Formula & Symmetry & System & Method & Remark & Result \\
\hline
AlB3N4 & R3m & (11-20) surface, 6.7 Å film & PBEsol & - & electron affinity 3.48 eV \\
NbW$_2$S$_5$Te & - & neutral vacant W site (next to 4 S and 2 Te) in a sheet, 27-atom supercell & HSE06 & - & average DOS within approximately ±0.4 eV of the Fermi level 0.271 states/eV per atom \\
LaHO$_2$ & No. 11 & - & r2SCAN & - & polycrystalline shear modulus in the Voigt-Reuss-Hill approximation 39.92 GPa; E$_{Hill}$ 104.7 GPa; Poisson's ratio ν$_H$ in the Hill approximation 0.311; polycrystalline longitudinal sound velocity 5.227 km/s; isotropic aggregate V$_S$ 2.735 km/s; Debye temperature from elastic wave velocities 383.8 K \\
WMo (111) & No. 227 & film 14.5 angstroms in thickness & TM & doubtful: it includes the strain energy of another functional's geometry & E$_{surf}$ 4.05 J m⁻² \\
HfZrSe2Te2 & Pm & sheet, 4 layers & HSE06+D3(BJ) & - & calculated min. direct gap 0.341 eV \\
Nb$_2$W$_3$Mo$_4$ (11$\bar{2}$0) & No. 164 & film 8.9 angstroms in thickness & HSEsol & - & calculated energy gap 0.00 eV \\
Fe$_7$Ni$_2$ & - & slab model of the (0001) surface, t$_{film}$ ≈ 7 Å, surface ∥ parent {111}_cubic, outermost Fe → Co & PBEsol & - & workfunction 4.41 eV \\
Hg2Zn6SeS7 & Cm & close pair & HSE06 & - & calculated largest eigenvalue gap in the neighborhood of the Fermi level 2.043 eV; calculated electronic gap between occupied and empty levels 2.043 eV; defect pairing energy (negative when pairing is favourable) 0.066 eV \\
FrVN$_2$ & No. 227 & - & HSE06 & - & calculated largest eigenvalue gap in the neighborhood of the Fermi level 1.272 eV; calculated electronic gap between occupied and empty levels 1.272 eV \\
MgSc$_2$Ir (110) & No. 225 & film 4.7 angstroms in thickness & PBEsol & - & workfunction 3.71 eV \\
Sc$_3$In$_2$AlN$_6$ & No. 38 & substitutional Pb impurity at the In site (site 2 of 2), Pb doping level: 25% & PBE0 & - & calculated largest eigenvalue gap in the neighborhood of the Fermi level 1.570 eV; calculated electronic gap between occupied and empty levels 0.000 eV \\
Ga6Se5S & - & sheet & EV93 & doubtful & electron affinity 3.18 eV \\